First-principles data

DFT (PBEsol) gives AgZn2AlTe4 (I-42m) an energy of formation of -0.34 eV per atom.